1. NaLiSnAs2 (C2/m): r²SCAN+rVV10 calculated least direct gap 0.23 eV, calculated band gap with spin-orbit coupling 0.20 eV
2. SrCaGa4O8 (Imm2): HSE06 calculated least direct gap 4.76 eV, calculated band gap with spin-orbit coupling 4.76 eV